Task: estimate the GGA-PBEsol result for H on O's site in β-Ga2O3 (space group C2/m) (threefold (two tetrahedral Ga neighbors) O site, charge +1).
Answer: minimum principal value of the onsite force-constant tensor Φii of the hydrogen atom 1.8 eV/Å², on-site force constant of H along the intermediate principal axis 3.9 eV/Å² and on-site force constant of H along the stiffest direction 7.5 eV/Å²

Q: What does r2SCAN meta-GGA give for interstitial H in cubic BAs (space group F-43m) (charge -1)?
A: The minimum principal value of the onsite force-constant tensor Φii of the hydrogen atom is 5.1 eV/Å², the on-site force constant of H along the intermediate principal axis is 5.1 eV/Å² and the on-site force constant of H along the stiffest direction is 20.6 eV/Å².